Simulation summary

1. BiCuPtS3 (P212121), Sn on Bi's site: r2SCAN with HSE06 band edges no. of unpaired electrons for defect charge 0 1, no. of unpaired electrons for defect charge -1 0.00
2. N₂O₃Ti₃ (Cmcm), C_{N} center: r2SCAN with HSE06 band edges (remark: further charges may be stable) (+3/-1) level relative to the valence band maximum 1.44 eV, (+3/-1) level's depth below the conduction band minimum 1.30 eV
3. Y-Ir-Al compound Y₁₀IrAl₃ (P6₃/mmc), (101̄1) slab, outermost layer Y, subsurface Y and 2 Al: r2SCAN work function 3.0 eV
4. C₁₄H₁₂Ag₂N₈S₂ (Aea2), V_{S} center, μi fixed by the host's decomposition phases: r2SCAN+rVV10 with HSE06 band edges E_f(q = 0, EF = E_VBM) 0.81 eV
5. monoclinic ZrO2 (P21/c), Ca on Zr's site next to Ca on Zr's site: HSE06 (remark: the host may rearrange around Ca_Zr–Ca_Zr(-2)) defect magnetic moment μ in the q = -2 state 0 Bohr magnetons
6. boron nitride, Siᵢ migration, zinc-blende, q=0: r2SCAN (remark: At the highest saddle the closed shell isn't the lowest electronic state; this method missed its lab check) migration barrier in all three dimensions 5.80 eV
7. Pd-Bi compound Pd₃Bi (Pmma), (010) slab, outermost layer 2 Pd, subsurface PdBi: r2SCAN work function 4.5 eV
8. palladium difluoride (Pa3̄): r2SCAN E_f -1.4 eV atom⁻¹; vs lab value: formation enthalpy -495 kJ/mol (cubic (fluorite-type))
9. Ba-In-Ga compound BaInGa (C2/m): r2SCAN E_f -0.6 eV atom⁻¹
10. barium phosphide (BaP₁₀) (Cmc2₁), (110) slab, outermost layer P, subsurface P and P, from the bulk band edges: r2SCAN valence band maximum below the vacuum level 5.2 eV
11. La2Au5Al8Si2 (Cmmm), (170) surface, ending in AlSi over Al: r2SCAN surface relaxation Δz of the outer Al atoms (relative to the slab center, outward positive) -0.27 Å, surface relaxation Δz of the outer Si atoms (relative to the slab center, outward positive) -0.26 Å
12. lanthanum silver oxysulfide(101) surface (P4/nmm), outermost layer S, subsurface AgO: r2SCAN offset of occupied surface levels above the VB edge 0.52 eV, isotropic part of the surface stress tensor (positive for tension) 0.6 N/m